DFT results

K2WO2F4 in #12 was studied in PBEsol (remark: doubtful: two programs disagree under PBEsol), where its static dielectric constant κ equals 12.4. SrMgO4 in C2 was studied in PBEsol, where its lowest optical phonon frequency at Γ (imaginary shown as negative) equals 148.2 cm⁻¹, its average electronic part of the relative permittivity equals 3.433 and its mean long-wavelength refractive index equals 1.853. Ba3Lu4O9 in #146 (+0.75% uniaxial strain along [1-100]) was studied in r2SCAN, where its average strain perpendicular to the loading direction equals -0.202 %. Within HSE06, Fe4Al3Si in #123 (remark: doubtful: it relaxed to a cell whose proportions differ from the given one's by over 8%) is found to have a cell volume per atom of 12.0 Å³/atom. Within LDA, Sc2AsSe in #166 is found to have an enthalpy of formation of -1.65 eV/atom. CsNaLiSb in R3m was studied in OFR2, where its electron band mass equals 0.16 m₀. Within SevenNet-l3i5 (machine-learned potential), Sr2As2O2Te3 in C2/m is found to have a cell volume per atom of 26.7 Å³/atom. Within r2SCAN, Mg2AgInSe4 in #121 (-0.75% biaxial strain in the (100) plane) is found to have a theoretical direct band gap of 1.692 eV. Within HSE06+BSE, ferroelectric orthorhombic ZrO2 is found to have a RI at 589 nm (incl. excitons) of 2.349. When ZrO2 (phase not stated) is measured, the refractive index is 2.05 (at 525 nm, approximate, for 500-550 nm). Lu2TaNbSe8 in P2 was studied in HSE06, where its theoretical density equals 7.114 g/cm3, its ⟨dNN⟩ equals 2.563 Å, its lattice parameter along the a axis equals 6.484 Å, its unit-cell parameter b equals 6.912 Å, its lattice parameter c equals 6.732 Å and its β angle of the conventional unit cell equals 103.8 °. Ba2AlVO6 in #225 was studied in PBEsol (remark: without LO-TO splitting), where its highest phonon wavenumber at q = 0 (without LO–TO splitting) equals 713 cm⁻¹. Within PBEsol, YCoP2 in #119 (remark: without LO-TO splitting) is found to have a highest phonon wavenumber at q = 0 (without LO–TO splitting) of 415 cm⁻¹. Within HSE06, LiTaIrIn in #216 is found to have a theoretical direct band gap of 1.972 eV. Ag2ScF5 in #71 was studied in r²SCAN+D3(BJ)-ATM, where its lowest optical phonon frequency at Γ (imaginary shown as negative) equals 72.89 cm⁻¹, its average electronic part of the relative permittivity equals 2.837 and its mean long-wavelength refractive index equals 1.684. cubic RbMgCl3 was studied in r2SCAN, where its static dielectric constant κ equals 8.5. Within rVV10, BiNO2F6 in Cmmm is found to have a cell volume per atom of 14.2 Å³/atom. Within PET-OMat-S+D3(BJ) (machine-learned potential), CuTl3P2Te2 in #115 is found to have a C44 of 27.07 GPa, a Poisson's ratio (Voigt–Reuss–Hill average) of 0.330, a longitudinal acoustic velocity (polycrystalline average) of 3.197 km s⁻¹, an isotropic aggregate VS of 1.609 km s⁻¹ and a Debye temperature ΘD from the average sound velocity of 174.5 K. Within optB88-vdW, In6AlP7 in #160 is found to have a theoretical direct band gap of 0.684 eV. Within r2SCAN, Hf2CAl in #160 is found to have an ab-plane ρ × λ of 14.93 10⁻¹⁶ Ω m² and a ρ0λ along c of 171.9 10⁻¹⁶ Ω m². Al4AsBi3 in P-43m was studied in HSE06 (remark: without LO-TO splitting), where its highest phonon wavenumber at q = 0 (without LO–TO splitting) equals 340 cm⁻¹. Within vdW-DF-C09, ZrTi2Cu in #123 is found to have an enthalpy of formation of -0.03 eV/atom. Within PBEsol, CrMn2Pd in #225 (remark: doubtful: the cell is unstable against strain in DFT) is found to have a C11 of 75.63 GPa, a C12 of 131.4 GPa and a C44 of 82.73 GPa. Ti2ZrAl6 in P6/mmm was studied in PBEsol, where its enthalpy of formation equals -0.34 eV/atom. Within PET-OMAD-S (machine-learned potential), TiGeO4 in #65 is found to have an average lattice thermal conductivity at room temperature of 19.44 W/mK and an average lattice thermal conductivity of the isotopically pure crystal at room temperature of 19.76 W/mK. Within rVV10, Sn2Ge2SSe3 in #6 is found to have a bulk modulus B of 29 GPa. Within PBEsol, K2SrIn in #123 is found to have a density of states within about 0.2 eV of the Fermi energy of 1.147 states/eV per atom, an orientationally averaged unscreened plasma frequency of 3.887 eV, an intraband plasma frequency ωp (E ∥ ab) of 4.032 eV, a free-carrier plasma energy in the c direction of 3.577 eV, a mean ρ0 × λ over crystal directions of 18.98 10⁻¹⁶ Ω m² and an ab-plane ρ × λ of 17.67 10⁻¹⁶ Ω m². Rb3K3OS2 in Fmm2 was studied in PBEsol, where its direction-averaged hole mass mh (harmonic mean) equals 0.812 m₀. Ca2ZnGa3Al4 in #115 was studied in PBEsol, where its cell volume per atom equals 19.4 Å³/atom. B4 MgSe (+1.5% biaxial strain in the (11-20) plane) was studied in PBEsol (remark: without LO-TO splitting), where its highest phonon wavenumber at q = 0 (without LO–TO splitting) equals 285 cm⁻¹. Within HSE06, Na2CuAs in Cmcm is found to have an enthalpy of formation of -0.46 eV/atom. Within LDA, MnCaSe2 in #166 (remark: not the ground state) is found to have a magnetic moment of 1.25 μB/atom. BeInAlSe4 in #82 was studied in DD-r²SCANH, where its theoretical direct band gap equals 2.981 eV.